[DFT-HSE06] ZnO (P63mc): calculated least direct gap = 2.47 eV, calculated band gap with spin-orbit coupling = 2.45 eV [lab value: ZnO (phase not stated): band gap 3.2 eV (near room temperature); ZnO (wurtzite, P63mc): band gap 3.44 eV (direct, low temperature)]
[DFT-r2SCAN] C4PdSc3 (Immm): wavelength (dip in reflectance) = 430 nm, reflectance (dip in reflectance) = 33 %
[DFT-r2SCAN] AuCu2Sr2 (C2/m): calculated band gap = 0.0 eV
[DFT-r2SCAN] Sc2Zr3 (R-3m): mean Bader basin volume (Sc) = 16.4 Å³, mean Bader basin volume (Zr) = 28.7 Å³